Simulation summary

At the r2SCAN on r2SCAN+rVV10 geometries level, intact adsorbed Co(CO)3(NO) on bare Rh(111) (coverage 1.01 per nm²) (remark: at best metastable, as a reacted form is lower) shows a Φ (with adsorbate) of 5.42 eV.

According to r²SCAN, BAs (space group F-43m) doped with Mg to 1.1×10²¹ cm⁻³ (3.12% substitution of B) (periodic charge-neutral doping, pristine r2SCAN lattice constants) (remark: the same calculation in HSE06 missed its lab check) has a spin-orbit-induced change in the Drude effective mass of the dopant-free host with the same number of holes in rigid bands of 10 %.

At the ωB97X-D3(BJ) level, the transition state of the gas-phase ligand exchange WCl5 + GeH4 → WHCl4 + GeH3Cl (doublet path) shows a magnitude of ν_imag of 198 1/cm, an additional inter-reactant W–Ge bond distance of 3.20 Å, a Mayer bond order of the additional W–Ge bond between the two reactants of 0.16, a total Hirshfeld charge of the reactant 1 fragment of -0.14 e and a fragment spin population of reactant 1 of 1.00.

According to rev-vdW-DF2//r2SCAN+rVV10, the reaction Me* + H* → CH4 (ligand's removal by adsorbed hydrogen; following CH4 → Me* + H*) on unpassivated W(110) surface (in-plane supercell area 1.13 nm²) (remark: not checked against measurements) has a reaction energy with products at infinite separation of 0.96 eV, a reaction energy with products still adsorbed of 0.84 eV and a ΔE_des of the gaseous product of 0.11 eV.

According to rev-vdW-DF2 on r2SCAN+rVV10 geometries, one HCl molecule on free-standing monolayer h-BN with a 13-atom hole (the three rings about one B) whose 9 rim atoms each carry one H (remark: r2SCAN+rVV10 missed its lab check on the few such cases measured; partly strain, at r2SCAN+rVV10's lattice constant) has an activation barrier E_a for the physisorbed species to penetrate the sheet of 0.078 eV.

At the PBEsol on HSE06 geometries level, a carbon–yttrium defect pair (C_O–Y_Al) in corundum (alumina) (charge +1, spin 1/2, about C1 symmetry, nucleus: O with 4 Al at 1.84 to 1.99 Å, 2.49 Å from the atom with the most spin) (remark: a lower, rearranged state exists) shows a ¹⁷O A_iso of -18.0 MHz, an electron–nuclear dipolar coupling constant T for ¹⁷O (A∥ = A_iso + 2T) of -11.5 MHz, a ¹⁷O quadrupole coupling constant of 2.17 MHz and a Voronoi spin population of the atom of 0.070 electrons.

At the r²SCAN level, nitrogen impurity on a carbon site at a pure-edge Lomer dislocation in C (carbon) (Fd-3m) (Burgers vector 1/2⟨110⟩, line along ⟨110⟩, glide plane (001), core structure: 5/7 ring, one defect per 10.1 Å of line) (remark: this method missed its lab check in Si; may be much too strong, as the cell's other dislocations add to the shear; the crystal between the cell's cores is strongly sheared) shows a defect–dislocation binding energy at E_F = E_V + 0.05 eV, positive for attraction of 0.89 eV and a defect–dislocation binding energy at E_F = E_V + 3.5 eV, positive for attraction of 3.16 eV.

At the r2SCAN+rVV10 level, the reaction O-SiHCl2* + H2O2 → O-SiCl2(OH)* + H2O (oxidant's insertion; following O-H* + SiHCl3 → O-SiHCl2* + HCl; the grafted Si is bonded to one O of the surface) on α-cristobalite SiO2(101) with a single-silanol density of 4.9 nm⁻² (A_cell = 1.63 nm²) shows a change in slab dipole per cell along the outward normal from before to after the step, once any volatile product has left of -0.28 e Å.

According to PBEsol ΔSCF on r2SCAN+rVV10 geometries, a C atom (in C8H25N4Ti; bonded to 3 H and N; one of 8 alike) of reacted Ti(NMe2)4 (turned into C8H25N4Ti (with H from the slab, on O)) on β-Si3N4(0001) with 6.0 OH and 6.0 NH per nm² (coverage 0.67 per nm²) (remark: its lab check passed, but had no case like this; the surface is metastable, as it has a lower form; other products may be lower) has a C 1s core ionization energy (relative to the vacuum level of the surface with no adsorbate, calibrated using one experimental peak) of 290.72 eV.

At the HSE06 level, an O vacancy with added H near the interface of Al2O3 on GaN(0001) (1.1 Å into the amorphous Al2O3 from interface 2, the N face, (000-1), of GaN against Al2O3) (remark: one site in one model; the defect moves or rebonds away from this site; a lower structure may be missing; the passivant doesn't stay bonded at the defect; its depth differs with its charge; not checked against measurements) shows an E_pass (vs. H2 molecules, E_F at GaN midgap, exothermic if negative) of 0.59 eV.

At the TASK level, the hydrogen interstitial (H_i) in the vicinity of the monolayer WS2/a-HfO2 interface (0.4 Å from interface 1 on the monolayer WS2 side, q = +1: bonded to 1 O, q = -1: bonded to 1 Hf) (remark: one site in one model; its depth differs with its charge; the same calculation in HSE06 missed its lab check) shows an effective electron correlation energy, U_eff, of the defect in charge state 0 of -3.27 eV.

According to G0W0@ωB97X-D3(BJ)//ωB97X-D3(BJ), gaseous BHBr2 (name: dibromoborane) has a binding energy of occupied level 1, counted from the highest, with levels of like energy grouped of 10.9 eV, a binding energy of occupied level 2, counted from the highest, with levels of like energy grouped of 11.2 eV, a binding energy of occupied level 3, counted from the highest, with levels of like energy grouped of 12.5 eV, a binding energy of occupied level 4, counted from the highest, with levels of like energy grouped of 13.8 eV, a binding energy of occupied level 5, counted from the highest, with levels of like energy grouped of 14.5 eV and a binding energy of occupied level 6, counted from the highest, with levels of like energy grouped of 17.5 eV.

At the r2SCAN+rVV10 with PBEsol's Born charges and ε∞ level, a B1-MgO/B1-BeO (111) superlattice (repeat unit of 4 + 2 cation layers, cell fully relaxed in P21/m, pseudocubic a, b, c from shortest to longest, fixed-cell monodomain response at 0 K) (remark: not checked against measurements; r2SCAN+rVV10 misses the rise in permittivity seen in real (Be,Mg)O films) shows a directionally averaged static relative permittivity ε_r of 9.04, a cross-plane static dielectric constant κ of 7.99, a static relative permittivity along the a axis of 8.05, a total (electronic + ionic) dielectric constant along b of 8.05 and a static dielectric tensor component ε_cc of 11.0.

At the RPBE-D3//r2SCAN+rVV10 level, Zr(NEtMe)4 adsorbed on hydroxylated bixbyite In2O3(111), with 3.4 bridging OH per nm² (coverage 0.56 per nm², reacted: ZrC12H33N4 (with H from the surface, on O)) (remark: not checked against measurements; other products may be lower) shows a reactive adsorption energy relative to the gas-phase molecule (negative = exothermic) of -1.97 eV.

According to HSE06 ΔSCF on r2SCAN+rVV10 geometries, a W atom (in C10H24N3W; bonded to 3 N, and to 2 O of the surface) of the adsorbed product of the step O-H* + W(NtBu)2(NMe2)2 → O-W(NtBu)2(NMe2)* + HNMe2 on (-111)-oriented monoclinic HfO2 after surface hydroxylation (2.3 × 10¹⁴ terminal and 2.3 × 10¹⁴ bridging OH groups/cm²) (0.76 nm⁻² coverage) (remark: its lab check passed, but had no case like this; its calibration, in a metal, may not carry over; the product may have lower forms; less sure for a transition metal in a compound) has a W 4f7/2 core ionization energy (relative to the vacuum level of the surface with no adsorbate, calibrated using one experimental peak) of 38.95 eV.

At the LAK on r2SCAN geometries level, a Zn atom (bonded to 4 O at 1.89 to 2.14 Å) in amorphous In-Ga-Zn oxide (In:Ga:Zn = 3:2:1) (defect-free, quenched sample 3) (remark: such values missed their lab check; a learned potential made the glass) shows a QCC C_Q for Zn-67 of 27.6 MHz.